Compound & Symmetry & System & Theory & Remark & Result & experimental value \\
\hline
4H-SiC & - & Pd at an interstitial site & HSE06 & a lower state may be missing; less sure for a partly filled d or f shell; a charge may not be stable; the host's gap may be too narrow; this method missed its lab check & (1+/2+) charge transition level above the VBM 0.19 eV; (1+/2+) charge transition level below the CBM 2.95 eV & - \\
trigonal YOF & - & Si at the Y position & r²SCAN with HSE06 band edges & a charge may not be stable; the host's gap may be too narrow; this method missed its lab check & (1−/1+) charge transition level above the VBM 5.40 eV; (1−/1+) charge transition level below the CBM 1.24 eV & - \\
germanium interstitial in amorphous Si₃N₄ & - & averaged over cells with only the lowest-energy site of each counted & DD-PBE0 on r²SCAN geometries & not checked against measurements; a learned potential made the glass; the guest binds to a flaw of the glass in some cells; a charge between them is left out, as it didn't stay on the guest & (2+/4+) charge transition level above the VBM 0.69 eV & - \\
GaN & - & Si at the N position, spin-polarized, total moment 2 μB at charge state +1 and 1 μB at charge state 0 & HSE06 & one charge is never the lowest (negative U); the same atoms are lower as another defect & (0/1+) charge transition level above the VBM 1.21 eV; (0/1+) charge transition level below the CBM 2.01 eV & GaN (P63mc): defect level below the conduction band 0.37 eV (for Si, deep Si-associated trap, not the shallow donor), defect level below the conduction band 28 meV, or 0.028 eV (for Si, donor, ion-implanted) \\
wurtzite CdSe & P6₃mc & H at the Se position & HSE06 + a hydrogenic model with r²SCAN's band mass & spin-orbit coupling matters here, and is left out; this method missed its lab check & (0/1+) charge transition level above the VBM 1.57 eV; (0/1+) charge transition level below the CBM 0.02 eV & - \\
N on O's site in amorphous In-Ga-Zn oxide (In:Ga:Zn = 1:1:2) & - & at an O site originally bonded to Zn at 1.94 Å, Zn at 2.00 Å, In at 2.12 Å, Ga at 2.14 Å & r²SCAN & a learned potential made the glass; not checked against measurements, and a related check on crystals missed; one site in one model & (1−/1+) charge transition level above the VBM 0.35 eV & - \\
InGaZnO4 & P2/m & vacancy of In, with its cations ordered, in its lowest form at each charge & HSEsol & not checked against measurements & (3−/2−) charge transition level above the VBM 1.38 eV; pressure coefficient of the (-2/-3) transition level relative to the valence band maximum 0 meV/GPa; rate of change with pressure of E_C − E_T for the (-2/-3) level 23 meV/GPa & - \\
2H-WSe₂ & P6₃/mmc & Ba at the W position & r²SCAN+rVV10 with HSE06 band edges & not converged with the cell's size & (1−/0) charge transition level above the VBM 0.47 eV; (1−/0) charge transition level below the CBM 1.04 eV & - \\
monoclinic HfO₂ & - & N at an interstitial site & HSE06 & a lower state may be missing; the guest may have taken a host atom's site; the host's gap may be too narrow; this method missed its lab check & (3−/1−) charge transition level above the VBM 3.51 eV; (3−/1−) charge transition level below the CBM 2.17 eV & - \\
wurtzite CdS & - & Al at an interstitial site & r²SCAN+rVV10 with HSE06 band edges & a lower state may be missing; the guest may have taken a host atom's site; a charge may not be stable & (1+/2+) charge transition level above the VBM 1.67 eV; (1+/2+) charge transition level below the CBM 0.56 eV & - \\
an adatom of P on free-standing monolayer 2H-MoTe2 & - & - & r²SCAN+rVV10 & such values missed their lab check & (1−/0) charge transition level above the VBM 1.07 eV; (1−/0) charge transition level below the CBM 0.10 eV; (0/-1) charge transition level relative to the vacuum level -4.00 eV & - \\
Ti_Mo with an adjacent Se vacancy in freestanding single-layer 2H-MoSe₂ & - & - & r²SCAN+rVV10 with spin–orbit coupling & such values missed their lab check & (2−/1−) charge transition level above the VBM 1.45 eV; (2−/1−) charge transition level below the CBM 0.01 eV; (-1/-2) charge transition level relative to the vacuum level -4.03 eV & - \\